First-principles data

When Na$_2$SrSiSSe$_3$ in Cm, #8 is calculated with r2SCAN meta-GGA, the lowest optical phonon frequency at Γ (imaginary shown as negative) is 64.87 1/cm.
When Ga$_4$PN$_2$Sb in P$\bar{4}$m2, #115 is calculated with GGA-PBEsol, the lowest optical phonon frequency at Γ (imaginary shown as negative) is 48.90 1/cm.